Computed values

Compound	Symmetry	System	Method	Remark	Result
carbon (C)	Fd-3m	pair made of a substitutional As impurity and a substitutional N impurity, charge +1, spin 1/2, about Cs symmetry, nucleus: C with 4 C at 1.53 to 1.55 Å, 2.34 Å from the atom with the most spin	HSE06	-	isotropic ¹³C hyperfine coupling constant 24.5 MHz; ¹³C anisotropic hyperfine parameter b (A∥ = a + 2b) 2.41 MHz; spin density integrated over the atom's Voronoi cell 0.021 electrons; local s-channel spin population (PAW-sphere projection) 0.003 electrons; site-projected net spin of p character (PAW sphere) 0.010 electrons
4H-SiC	P63mc	N on C's site next to S on C's site, 4H polytype, charge 0, spin 1/2, on the hexagonal site of C and the quasi-cubic site of C, about Cs symmetry, nucleus: C with 4 Si at 1.84 to 1.89 Å, 1.84 Å from the atom with the most spin	PBEsol on HSE06 geometries	probably depends on the cell's size; rough, as it's sensitive to the k-mesh	isotropic ¹³C hyperfine coupling constant 48.7 MHz; ¹³C anisotropic hyperfine parameter b (A∥ = a + 2b) 1.00 MHz